{"formula": "WAl5", "sg": "P6322", "case": "Zn substituting for Al (site 1 of 3), 1 in 40", "xc": "r²SCAN", "lattice parameter a [Å]": 4.868, "unit-cell edge length c [Å]": 8.832, "⟨d⟩ from the doped site to its 12 NNs [Å]": 2.773, "ΔV_atom/V_atom [%]": -0.043}
{"formula": "SrZrGeO5", "sg": "C2/c", "case": "Ta substituting for Zr, 1 in 4", "xc": "HSE06", "ΔE_sub [eV]": 3.3}
{"formula": "Cs2Po5", "sg": "C2/m", "case": "(001) surface, 5.3 Å film", "xc": "HSEsol", "calculated E_gap [eV]": 1.1}
{"formula": "Tl4InI5", "sg": "Immm", "xc": "PBEsol", "G_Hill [GPa]": 7.31, "polycrystalline Young's modulus (Hill) [GPa]": 19.33, "Poisson's ratio (Hill)": 0.321, "longitudinal sound velocity v_l (polycrystalline) [km/s]": 2.080, "isotropic aggregate V_S [km/s]": 1.067}
{"formula": "Cr3Ge", "sg": "Pm-3n, No. 223", "xc": "r²SCAN", "E_form [eV/atom]": 0.1}
{"formula": "Pt5In", "case": "(010)-oriented slab, roughly 12 angstroms thick", "xc": "r²SCAN", "electron work function [eV]": 5.5}
{"formula": "ScSH", "sg": "P-6m2, No. 187", "case": "(11-20) surface plane, 6.9 Å slab", "xc": "r²SCAN+D3(BJ)-ATM", "electron affinity χ [eV]": 3.7}
{"formula": "In7Te10", "sg": "R32, No. 155", "case": "Fe_Te center (site 5 of 5), substituted fraction x = 1/20", "xc": "M08-SO", "calculated max. energy gap near E_F [eV]": 2.451, "calculated electronic gap between occupied and empty levels [eV]": 2.451, "total magnetic moment per cell [Bohr magnetons]": 2, "maximum atom-resolved spin moment [Bohr magnetons]": 3.515}
{"formula": "Cs2LiBi", "sg": "Cmcm", "xc": "HSE06", "calculated max. energy gap near E_F [eV]": 1.059, "calculated electronic gap between occupied and empty levels [eV]": 1.059}
{"formula": "V3Ag2SbS6", "sg": "P31m, No. 157", "xc": "r²SCAN", "lattice parameter a [Å]": 5.480, "unit-cell edge length c [Å]": 8.120}
{"formula": "SrHfV2O8", "sg": "P-3m1, No. 164", "case": "neutral vanadium self-interstitial, supercell size: 36 atoms", "xc": "HISS", "remark": "doubtful", "calculated max. energy gap near E_F [eV]": 3.225}
{"formula": "RuRhNi2Al4", "sg": "P4/mmm, No. 123", "xc": "optB86b-vdW", "density of electronic states g(E) within roughly 0.4 eV on either side of the Fermi level [states/eV per atom]": 0.446}
{"formula": "Rb5CoTeO2", "sg": "P4/mmm, No. 123", "case": "neutral Va_Rb center (10-fold site), 36-atom simulation cell, with respect to the elemental phases", "xc": "r²SCAN", "formation energy E_f [eV]": 1.0}
{"formula": "Cu2SiTe4", "sg": "I-42m, No. 121", "xc": "PBEsol", "density of electronic states g(E) within roughly 0.4 eV on either side of the Fermi level [states/eV per atom]": 0.564, "G_Hill [GPa]": 9.80, "polycrystalline Young's modulus (Hill) [GPa]": 27.08, "stiffness matrix element C11 [GPa]": 42.12, "stiffness matrix element C12 [GPa]": 33.42, "stiffness matrix element C13 [GPa]": 35.08}
{"formula": "Cr4Ru", "sg": "I4/m, No. 87", "xc": "r²SCAN", "density of electronic states g(E) within roughly 0.4 eV on either side of the Fermi level [states/eV per atom]": 1.030}
{"formula": "BaGaAlSeS3", "sg": "Aem2", "xc": "PET-OMAD-S+D3(BJ) (machine-learned potential)", "cell volume per atom [Å3/atom]": 25}
{"formula": "Mo3VS6Se2", "sg": "Imm2", "case": "As substituting for Se, 1 in 4", "xc": "rVV10", "density of electronic states g(E) within roughly 0.4 eV on either side of the Fermi level [states/eV per atom]": 0.511}
{"formula": "EuSeO3Cl", "sg": "Pnma, No. 62", "case": "Ga_Se center, substituted fraction x = 1/4", "xc": "PBEsol", "ΔE_sub [eV]": 0.2}
{"formula": "Zr2Ir", "sg": "I4/mcm, No. 140", "case": "(101) surface plane, 10.6 Å slab", "xc": "PBEsol", "density of electronic states g(E) within roughly 0.2 eV on either side of the Fermi level [states/eV per atom]": 1.165}
{"formula": "Sc5SeS5", "sg": "P-1, No. 2", "xc": "WC", "density of electronic states g(E) within roughly 0.4 eV on either side of the Fermi level [states/eV per atom]": 0.393}
{"formula": "Co2NiCu2", "sg": "R-3m, No. 166", "case": "(10-11) surface plane, 6.4 Å slab", "xc": "PET-OMat-S (machine-learned potential)", "surface energy [J/m2]": 2.1}
{"formula": "NbCrNi14", "sg": "P4/mmm", "xc": "r²SCAN", "density of electronic states g(E) within roughly 0.4 eV on either side of the Fermi level [states/eV per atom]": 1.100, "spin polarization around the Fermi energy [%]": -41.19, "maximum atom-resolved spin moment [Bohr magnetons]": 2.466}
{"formula": "RhCoNi4Al6", "sg": "Pmm2", "case": "neutral Ni vacancy (site 4 of 4), 24-atom cell", "xc": "rMS-RPBEl", "remark": "doubtful", "total magnetic moment per cell [Bohr magnetons]": 1.923}
{"formula": "InAl3AsSb3", "sg": "Cm, No. 8", "xc": "PBEsol", "bulk modulus K [GPa]": 54}
{"formula": "SrPtO3", "sg": "R-3, No. 148", "case": "(11-20) surface plane, 11.1 Å slab", "xc": "HSEsol+SOC", "remark": "doubtful: it includes the strain energy of another functional's geometry", "surface energy [J/m2]": 1.2}
{"formula": "RbMo3Se3", "sg": "P6_3/m, No. 176", "case": "(0001) surface plane, 6.7 Å slab", "xc": "r²SCAN+D3(BJ)-ATM", "calculated E_gap [eV]": 0.0}
{"formula": "Ti4GaC2S", "sg": "P-6m2, No. 187", "case": "neutral Va_Ti center (site 1 of 2), supercell size: 32 atoms", "xc": "r²SCAN", "density of electronic states g(E) within roughly 0.4 eV on either side of the Fermi level [states/eV per atom]": 0.360}
{"formula": "TiSn2TaS8", "sg": "P2/m", "case": "sheet, 2 layers", "xc": "HSE06+D3(BJ)", "remark": "doubtful", "electron work function [eV]": 5.7}
{"formula": "V6IrRh", "sg": "Pm-3, No. 200", "xc": "r²SCAN", "cell volume per atom [Å3/atom]": 13}
{"formula": "FrNaH2", "sg": "P4/nmm, No. 129", "case": "(100) surface plane, 18.0 Å slab", "xc": "HSE06", "separation of the film's two opposite outermost atomic planes [Å]": 16.08, "shortest interatomic distance [Å]": 2.206}
{"formula": "TiPd14Sn", "sg": "P4/mmm, No. 123", "case": "neutral Va_Pd center (site 2 of 5), 32-atom simulation cell, with respect to the elemental phases", "xc": "PBEsol", "formation energy E_f [eV]": 1.4}
{"formula": "Fe5B2Ge", "sg": "I4/mcm, No. 140", "xc": "PBEsol", "density of electronic states g(E) within roughly 0.4 eV on either side of the Fermi level [states/eV per atom]": 0.909, "spin polarization around the Fermi energy [%]": -41.70, "maximum atom-resolved spin moment [Bohr magnetons]": 2.022}